Within r2SCAN, cubic Zr$_{2}$FeIr [Fm$\bar{3}$m, cubic] is found to have an imaginary part of the interband dielectric function at 3 eV of 16 and an imaginary part of the interband dielectric function at 5 eV of 15. Within r2SCAN, tetragonal Pt$_{6}$ZnBi [P4/mmm, tetragonal] is found to have a density of electronic states at ε$_{F}$ of 0.51 per eV per atom. orthorhombic Pr$_{2}$Zn$_{5}$Sn [Cmcm, orthorhombic] was studied in r2SCAN, where its absorption cross section per unit volume of a small sphere in water from 400 to 700 nm equals 13 μm²/μm³ and its absorption cross section per unit volume of a small sphere in water from 700 to 1350 nm equals 5.4 μm²/μm³. Within r2SCAN+rVV10, monoclinic La$_{6}$BiAs$_{3}$P$_{2}$ [C2/m, monoclinic] is found to have an intraband plasma frequency of 0.81 eV, a Fermi-surface rms average of v$_{F}$ of 3.79 ×10⁵ m/s, a ρ$_{0λ}$ product of 299 ×10⁻¹⁶ Ω m², an ω$_{p}$,min of 0.74 eV, a maximum Drude plasma frequency of 0.89 eV and an electrical resistivity times electron mean free path (ρ·λ) for transport along the best axis of 237 ×10⁻¹⁶ Ω m². orthorhombic Ag$_{3}$(PF$_{6}$)F$_{2}$ [C222, orthorhombic] was studied in r2SCAN+rVV10, where its splitting of the top two valence bands equals 0.22 eV. Within r2SCAN+rVV10, triclinic RbCu$_{2}$HfCl$_{8}$ [P$\bar{1}$, triclinic] is found to have a m$_{e}$* (DOS) of 9.6 m_e, a conduction band effective density of states N$_{c}$ at 300 K of 7.5e+20 per cm³, a ΔE to next CB (same spin) of 2.29 eV, a hole mass of 27 m_e, a hole density-of-states effective mass of 13 m_e and a valence band effective density of states N$_{v}$ at 300 K of 1.1e+21 per cm³. Nb14RuIr [Cmmm] was studied in r2SCAN, where its real part of the dielectric function at 633 nm equals -10 and its imaginary part of the dielectric function at 633 nm equals 30. CsRbTcF6 [P-31c] was studied in r2SCAN, where its formation energy from the elements equals -2.83 eV/atom. orthorhombic LaY$_{3}$B$_{24}$ [Cmmm, orthorhombic] was studied in r2SCAN, where its bare Drude plasma energy equals 5.23 eV, its lowest bare plasma energy over all polarisations equals 4.90 eV, its lowest plasmon excitation energy equals 1.88 eV, its width of the transparency window above the plasmon equals 0.19 eV, its α$_{s}$ (opaque sample) equals 44 % and its visible transmittance T$_{vis}$ at a film thickness of 10 nm equals 78 %. Within r2SCAN+rVV10, triclinic PdCl$_{5}$ [P$\bar{1}$, triclinic] is found to have an energy above the hull (EAH) of 50 meV atom⁻¹, an E$_{coh}$ of 2.29 eV/atom and a ρ of 3.28 g/cm^3. Pd4GeSe8 [R-3m] was studied in r2SCAN, where its number of electrons in occupied 4d states per Pd atom equals 8.8, its centroid of the occupied Pd 4d PDOS (E$_{F}$ = 0) equals -3.94 eV, its number of electrons in occupied 4s states per Ge atom equals 1.6, its centroid of the occupied Ge 4s PDOS (E$_{F}$ = 0) equals -8.04 eV, its number of electrons in occupied 4p states per Ge atom equals 2.1 and its number of electrons in occupied 4p states per Se atom equals 4.3. monoclinic MnP$_{4}$O$_{12}$ [P2$_{1}$/c, monoclinic] was studied in r2SCAN+U, where its number of electrons in occupied 3d states per Mn atom equals 4.7, its normalized first moment of the occupied Mn 3d projected density of states about the VBM equals -4.63 eV, its number of electrons in occupied 3p states per P atom equals 1.1, its normalized first moment of the occupied P 3p projected density of states about the VBM equals -6.06 eV, its number of electrons in occupied 2p states per O atom equals 5.0 and its normalized first moment of the occupied O 2p projected density of states about the VBM equals -3.27 eV.